Calculated properties

compound & symmetry & case & method & density of states N(E) averaged over approximately E$_{F}$ ± 0.4 eV [states/eV per atom] \\
\hline
CuBa$_{2}$GeSi$_{2}$ & Fmmm & neutral vacancy on the germanium sublattice, 24-atom cell & r2SCAN & 0.382 \\
Cu$_{5}$Pt & Cm & - & optB88-vdW & 0.363 \\